HSE06-D3(BJ)//r²SCAN+rVV10 with a ωB97M-V cluster correction run on (101) surface of α-cristobalite SiO2 with a single-silanol density of 4.9 nm⁻², etch step (*O)3SiCl + HF(g) + H2O(g) → (*O)2SiClF + *OH + H2O(g) (HF breaking the Si-O back bond, with H2O as the proton's relay), computational cell spanning 1.63 nm² in the surface plane (remark: not checked against measurements) finished: total binding energy of the two coadsorbed reactants relative to the free molecules and surface (negative if bound) = -1.26 eV, reaction energy ΔEr (free reactants → free products) = 0.28 eV, reaction energy from separated reactants to adsorbed products = -0.18 eV